DFT results

When the reaction Mo((CH3)3CN)2Cl2* → Mo((CH3)3CN)2Cl* + Cl* on Mo(110) precovered with 5.7 CH3 per nm² (surface cell area 1.75 nm²) is calculated with RPBE//rev-vdW-DF2 (remark: the saddle has no imaginary mode on a rigid slab), the energy of the transition state relative to the gas-phase reactant is 1.69 eV.